DFT results

an O vacancy holding one H in amorphous InGaZnO4 of low density (5.53 g/cm³), mean over sites, Fermi level at the conduction band minimum, against ½O2 and ½H2 by HISS (remark: a learned potential made the glass; not checked against measurements; some of its traps are shallow in r2SCAN, and may ionise in a larger cell) → charged-state formation energy (q = -1) 4.02 eV
C2H6* dissociation to 2 CH3* on Cu(111) by r²SCAN+rVV10//rev-vdW-DF2 (remark: the same calculation in rev-vdW-DF2 missed its lab check) → activation energy from the adsorbed reactant 2.86 eV, transition-state energy relative to the gas-phase reactant 2.58 eV
cyclo[C(CH2CH3)CH2CH2CHCHCH](ads) on Mo(110) by rev-vdW-DF2 → adsorption-induced change in zero-point energy -0.14 eV, net adsorbate charge (Bader partitioning of the electron density) -1.07 e, adsorption-induced work function shift Δφ for a surface area of 1.12 nm² per adsorbate -0.92 eV, top harmonic vibrational frequency of the adsorbed species 3049 cm⁻¹
Al(100) + 25.1 O/nm² (adsorbed on the bare surface), 1.27 nm² cell by RPBE//r²SCAN+rVV10 (remark: a rebuilt layer, which a real surface needn't reach; r2SCAN+rVV10 missed its lab check on level shifts) → φ 3.23 eV, work function change relative to the unmodified surface -1.01 eV
Al(C2H5)2I adspecies on the Al termination of CuAl2(001) (theta phase) by rev-vdW-DF2 (remark: this method missed its lab check on binding energies) → ΔG of adsorption at 200 °C and a pressure of 10 Pa, harmonic adsorbate model -0.20 eV, ΔG of adsorption at 300 °C and a pressure of 10 Pa, harmonic adsorbate model 0.08 eV, ΔG of adsorption at 400 °C and a pressure of 10 Pa, harmonic adsorbate model 0.35 eV
c-In2O3, N_i defect, charge 0, spin 1/2, about C1 symmetry, nucleus: O with 1 N at 1.34 Å and 2 In at 2.07 to 2.34 Å, part of the defect, 1.34 Å from the atom with the most spin by PBEsol on HSE06 geometries → isotropic hyperfine interaction with the oxygen-17 nucleus -15.3 MHz, axial component of the ¹⁷O hyperfine tensor, (A∥ − A_iso)/2 -59.0 MHz, ¹⁷O quadrupole coupling constant -9.87 MHz, site spin magnetisation (Voronoi-cell integration) 0.348 electrons
H interstitial near the amorphous HfO2/amorphous InGa3Zn2O8 interface, 0.9 Å into the amorphous InGa3Zn2O8 from interface 1, bonded to 1 O at charge +1, bonded to 1 O at charge -1 by HSE06 (remark: one site in one model; a metastable level; the glass itself may hold the carrier; includes a wider rearrangement of the stack; the H stays a proton, with its electrons on the stack's own atoms; this method missed its lab check) → (0/-1) charge transition level above the VBM of amorphous InGa3Zn2O8 2.79 eV, E_CBM(a-InGa3Zn2O8) − ε(0/-1) 0.07 eV, (0/-1) charge transition level above the VBM of amorphous HfO2 2.26 eV, E_CBM(a-HfO2) − ε(0/-1) 3.30 eV
two-atom system of uncharged N and I in free space, lowest electronic state found, spin-unrestricted by scalar-relativistic r²SCAN → 2M_S at R = 0.2 Å 0.00, 2M_S at R = 0.25 Å 0.00, 2M_S at R = 0.3 Å 0.00, 2M_S at R = 0.35 Å 0.00, 2M_S at R = 0.4 Å 2, 2M_S at R = 0.45 Å 2
cyclo[C(C(CH2)(CH3))CHCHC(CH3)CHCH]/Ru(10-15) adsorption system by detailed balance with unit sticking on optB88-vdW//rev-vdW-DF2 (remark: the same calculation in rev-vdW-DF2 missed its lab check on binding energies) → desorption rate constant at 200 °C, log10(k/s⁻¹) -20.9, desorption rate constant at 300 °C, log10(k/s⁻¹) -13.8, desorption rate constant at 400 °C, log10(k/s⁻¹) -8.8
α-cristobalite SiO2(101) with 4.9 single silanols per nm², Cl atom (in AlCl; bonded to Al) of reacted AlCl (turned into AlClHO (with OH from the slab, on O and Si)), coverage 0.61 per nm² by r²SCAN ΔSCF on r²SCAN+rVV10 geometries (remark: not checked against measurements; other products may be lower) → core-level Cl 2p3/2 binding-energy shift (relative to Cl bonded to Al in gaseous aluminium monochloride) -0.78 eV, initial-state part of the Cl 2p3/2 shift (relative to Cl bonded to Al in gaseous aluminium monochloride) -0.22 eV, final-state (screening) part of the Cl 2p3/2 shift (relative to Cl bonded to Al in gaseous aluminium monochloride) -0.56 eV
amorphous Al2O3 with 7.2 OH per nm², reaction O-H* + MoO2Cl2 → O-MoO2Cl* + HCl at a full inhibitor layer of acetic acid (bound by AcOH + OH* → C2H3O2* + H2O; 5.4 per nm²), less one molecule per cell,, 1.11 nm² cell, gas at 10 Pa by transition-state theory on r²SCAN+rVV10 (remark: not checked against measurements; one patch of a glass that a learned potential made; the reference layer relaxed to a lower form; the slab has a lower form; with estimated vibrations) → log10(k_des/s⁻¹) of the gaseous product at 400 °C 11.8, log10 of the probability of reaction per gas-surface collision at 400 °C -6.8
electron-impact ion-pair formation from gas-phase SiH(OSiH3) giving Si(OSiH3)⁺ and H⁻ by r²SCAN-D4//ωB97X-D3(BJ) (remark: not checked against measurements) → thermochemical threshold at 0 K 8.74 eV
adsorbed Al(CH3)3Cl on Al/Co-terminated CoAl(110) by optB88-vdW//rev-vdW-DF2 (remark: the same calculation in rev-vdW-DF2 missed its lab check; some starts fell apart, so it may be short-lived) → formation energy referenced to solid Al and gas-phase CH4, HCl and H2 -0.44 eV
β-Ga2O3, Mn_Ga defect, charge +1, spin 3/2, on the Ga site with 6 O at a mean 2.00 Å, about Cs symmetry by DD-PBE0 on HSE06 geometries → sum of Ga atomic spin populations 0.03 electrons, sum of Mn atomic spin populations 3.00 electrons, sum of O atomic spin populations -0.03 electrons
B-doped wurtzite AlN with B on 8.33% of cation sites, confined to alternate (0001) planes, stress-free, Al44B4N48 cell, lowest unconstrained path found for polarization reversal in 48 formula units by HSE06 on r²SCAN+rVV10 geometries (remark: not checked against measurements) → energy barrier to polarisation reversal, ΔE_b 82.2 meV per formula unit
ZrSi2 in #63, Co_Si defect, the 4c Si site whose nearest neighbor is Si at 2.39 Å by r²SCAN (remark: not checked against measurements; it's magnetic in only some functionals) → formation energy relative to the most stable Co site in the extreme Zr-rich limit, where a native defect has zero formation energy 0.00 eV, formation energy relative to the most stable Co site in the extreme Si-rich limit, where a native defect has zero formation energy 1.82 eV, formation energy relative to the most stable Co site, at the midpoint of the chemical potential range 0.00 eV